Calculated properties

Ti₂AlN(0001) (P6₃/mmc)/Pr₂O₃(0001) (P3̄m1) Schottky contact by r2SCAN+rVV10 with HSE06 band edges (remark: this method failed a lab check: a barrier's change between two metals on one substrate; 4f levels left out) → electron barrier 0.72 eV, hole barrier 4.48 eV
FeSn(0001) (P6/mmm) on top of SrCaSn(100) (Pnma) by r2SCAN+rVV10 → shortest distance across 3.03 Å, interface dipole 2.46 eV
ThP(100) (Fm3̄m) on top of TiGe₂(111) (Fddd) by r2SCAN+rVV10 → work of separation 1.53 J/m², shortest distance across 2.46 Å, contact potential -1.52 eV
FeB(001) (Pnma) on top of AgInS₂(103) (I4̄2d) by r2SCAN+rVV10 → shortest distance across 1.91 Å
Hf₂S(101̄2) (P6₃/mmc) on top of Mn₂Au(103) (I4/mmm) by r2SCAN+rVV10 → work of separation 3.20 J/m², shortest distance across 2.75 Å, contact potential -0.47 eV
HoMg(110) (Pm3̄m) on top of IrO₂(110) (P4₂/mnm) by r2SCAN+rVV10 → work of separation 5.78 J/m², shortest distance across 1.98 Å, contact potential -2.26 eV
YSi₂(103) (I4₁/amd) on top of Ti₂AlC(0001) (P6₃/mmc) by r2SCAN+rVV10 → work of separation 3.65 J/m², shortest distance across 2.47 Å, contact potential -0.46 eV
I41/a NbO2(100) on R-3m CuInO2(01-12) by r2SCAN+rVV10 → work of separation 0.93 J/m², shortest distance across 2.10 Å, interface dipole -0.20 eV